Computed values

| formula | space group | case | method | remark | result |
|---|---|---|---|---|---|
| an extra Pt atom in amorphous Si2N2O | - | charge +3, Fermi level at mid-gap, mean over cells' lowest sites | r2SCAN+rVV10 on r2SCAN geometries | not checked against measurements; a learned potential made the glass; charge or spin leaves the guest in some cells; the guest binds to a flaw of the glass in some cells | insertion energy relative to bulk Pt 8.25 eV; solution energy relative to a free Pt atom 2.14 eV |
| ZrB2 | No. 191 | Pt_{Zr}, chemical potentials bounded by the elemental phases or spontaneous vacancy formation, competing compounds not considered | r²SCAN | not checked against measurements; may not be converged with the cell's size | dissolution energy of Pt from bulk Pt (Zr-rich) 5.56 eV; dissolution energy of Pt from bulk Pt (B-rich) 2.36 eV |
| Ta2C | No. 164 | Sb_{Ta} | PBEsol on r2SCAN geometries | not checked against measurements | dissolution energy of Sb with elemental bulk Sb and Ta as reference states 3.76 eV |
| Ag_i in amorphous Si4O5N2 | - | in the 0 charge state, mean over the most stable site of each cell | PBEsol on r2SCAN geometries | not checked against measurements; a learned potential made the glass; charge or spin leaves the guest in some cells | insertion energy relative to bulk Ag 2.03 eV; solution energy relative to a free Ag atom -1.06 eV |
| RuO2 | No. 136 | N bound to the O vacancy, N uptake from NH3 with H2 evolution, at a site bordered by 3 Ru, counting the cost of creating the vacancy by moving one O to its elemental phase | RPBE on rescaled r2SCAN geometries | not checked against measurements; run without spin, though r2SCAN would give the crystal moments | energy of solution ΔE_sol (ZPE not included) 3.10 eV; solution energy E_sol with r²SCAN ZPE 2.69 eV |
| Pd_i in amorphous Si3N4 | - | in the 0 charge state, mean over the most stable site of each cell | DD-PBE0 on r2SCAN geometries | not checked against measurements; a learned potential made the glass; the guest binds to a flaw of the glass in some cells; the glass settled further in some cells | solution energy relative to a free Pd atom -2.10 eV |
| IrO2 | No. 136 | vanadium on the iridium site | optB86b-vdW on r2SCAN geometries | not checked against measurements | dissolution energy of V with elemental bulk V and Ir as reference states -4.61 eV |
| Ni2Si | No. 62 | Re_{Ni}, lowest-energy inequivalent site, rich limits bounded by the elemental phases or spontaneous vacancy formation, competing compounds not considered | PBEsol on r2SCAN geometries | not checked against measurements | dissolution energy of Re from bulk Re (Ni-rich) 1.16 eV; dissolution energy of Re from bulk Re (Si-rich) 0.22 eV |
| MoSi2 | I4/mmm | Ca on Si's site, rich limits set by the pure elements or spontaneous vacancies, ignoring other compounds | optB86b-vdW on r2SCAN geometries | not checked against measurements; may not be converged with the cell's size | dissolution energy of Ca from bulk Ca (Mo-rich) 2.45 eV; dissolution energy of Ca from bulk Ca (Si-rich) 3.14 eV |
| Nb2N | No. 162 | Rh_{N}, lowest-energy inequivalent site, rich limits bounded by the elemental phases or spontaneous vacancy formation, competing compounds not considered | RPBE on r2SCAN geometries | not checked against measurements | dissolution energy of Rh from bulk Rh (Nb-rich) 3.29 eV; dissolution energy of Rh from bulk Rh (N-rich) 5.73 eV |
| TaN | No. 189 | Co_{Ta}, lowest-energy inequivalent site, rich limits bounded by the elemental phases or spontaneous vacancy formation, competing compounds not considered | PBEsol on r2SCAN geometries | not checked against measurements; may not be converged with the cell's size | dissolution energy of Co from bulk Co (Ta-rich) 3.14 eV; dissolution energy of Co from bulk Co (N-rich) 0.46 eV |
| TiTaN2 | No. 141 | Re_{i}, alloy with ordered site occupancies | r²SCAN | not checked against measurements | heat of solution of Re from bulk rhenium 8.64 eV |
| NiSi2 | No. 225 | Ru_{Ni} | PBEsol on r2SCAN geometries | not checked against measurements | dissolution energy of Ru with elemental bulk Ru and Ni as reference states -0.41 eV |
| Al | No. 225 | Ag_{Al} | r²SCAN | not checked against measurements | heat of solution of Ag from bulk silver 0.21 eV |
| ZrN | Fm-3m | interstitial B, most stable site, B takes a site of N and pushes that atom out, B next to 1 N, host N displaced off the lattice sites, B taken from α-rhombohedral B | RPBE on rescaled r2SCAN geometries | not checked against measurements | energy of solution ΔE_sol (ZPE not included) 3.41 eV |
| Ta4N5 | I4/m | Na on Ta's site | r²SCAN | not checked against measurements | dissolution energy of Na with elemental bulk Na and Ta as reference states 1.46 eV |
| VN | No. 187 | Sn_{i} | r²SCAN | not checked against measurements; it pushes an atom of V off its site | heat of solution of Sn from bulk tin 15.82 eV |
| Si30B8O72 glass (a borosilicate with cation ratio B:Si = 4:15) | - | one He atom, at the minimum-energy site of one simulation cell, centre 2.92 Å from the closest atom of the guest-free glass, closest contact He···O = 2.93 Å | r2SCAN+rVV10 | not checked against measurements; the glass is a bond-switching model | insertion energy (from the gas phase, negative when bound) -0.04 eV; ZPE correction to the solution energy 0.02 eV |
| Mo3Si | Pm-3n | Nb on Si's site, rich limits set by the pure elements or spontaneous vacancies, ignoring other compounds | optB86b-vdW on r2SCAN geometries | not checked against measurements | dissolution energy of Nb from bulk Nb (Mo-rich) 0.91 eV; dissolution energy of Nb from bulk Nb (Si-rich) 2.13 eV |
| an extra Zn atom in amorphous ZrSiO4 | - | charge +1, Fermi level at mid-gap, mean over cells' lowest sites | r²SCAN | not checked against measurements; a learned potential made the glass; charge or spin leaves the guest in some cells | insertion energy relative to bulk Zn 0.48 eV; solution energy relative to a free Zn atom -0.99 eV |
| an extra Ir atom in amorphous MgSiO3 | - | charge 0, mean over cells' lowest sites | HSE06 on r2SCAN geometries | not checked against measurements; a learned potential made the glass; the glass settled further in some cells | solution energy relative to a free Ir atom -2.61 eV |
| Ta4N3 | I4/mmm | Ni on N's site, vacancy-ordered rock-salt structure, the lowest of the inequivalent sites | r²SCAN | not checked against measurements; the ideal crystal is unstable in this method | E_sol(Ni) vs. bulk Ni and N2 4.81 eV |
| Ta5N6 | P63/mcm | F trapped at a vacancy of Ta, the lowest of the inequivalent Ta sites, F next to 2 Ta and 4 N, including the vacancy's formation, F taken from HF with release of H2, removed Ta referred to the pure element | PBEsol on rescaled r2SCAN geometries | not checked against measurements; the real crystal is probably full of vacancies, unlike this ideal one; a site further from the vacancy may bind it more | energy of solution ΔE_sol (ZPE not included) 3.47 eV; solution energy E_sol with r²SCAN ZPE 3.44 eV |
| Pd2Si | No. 189 | C bound to the Si vacancy, lowest-energy Si site, C with 6 Pd neighbours, incl. vacancy formation energy, μ(C) from diamond, μ(Si) from elemental Si | r2SCAN+rVV10 on rescaled r2SCAN geometries | not checked against measurements | energy of solution ΔE_sol (ZPE not included) 4.30 eV |